DFT results

orthorhombic WMo$_{3}$S$_{8}$ in Pmm2, no. 25; PET-OMat-S+D3(BJ) (machine-learned potential); bulk elastic modulus 60 GPa
orthorhombic Ag$_{3}$Zn$_{3}$Sn$_{2}$ in Pmm2, no. 25; PET-OMAD-S (machine-learned potential) (remark: without LO-TO splitting); maximum zone-center phonon frequency (no LO-TO splitting) 188 cm-1
rhombohedral Na$_{2}$TaNbO$_{6}$ in R$\bar{3}$, no. 148, -3% uniaxial strain along [0001]; r²SCAN+rVV10; electron effective mass m* 0.52 mₑ
trigonal SnPtS$_{4}$ in P3m1, no. 156; r²SCAN+D3(BJ); electron effective mass m* 0.53 mₑ
B2 AuZn in Pm-3m; AM05; density of states N(E) averaged over approximately E$_{F}$ ± 0.2 eV 0.242 states/eV per atom; average Fermi velocity 15.12 10⁵ m/s
tetragonal LaTiO$_{2}$S in P4/mmm, no. 123; r²SCAN+rVV10 (remark: doubtful: it includes the strain energy of another functional's geometry); ΔH$_{f}$ -2.88 eV per atom
kagome iron monostannide in P6/mmm, no. 191; DFT (PBEsol) (remark: not the ground state); ΔH$_{f}$ -0.07 eV per atom
ThCo2Sn2 in P4/nmm, no spin; rVV10 (remark: doubtful: it includes the strain energy of another functional's geometry); relative energy (reference: run with ferromagnetic initial moments) 30.12 meV per Co atom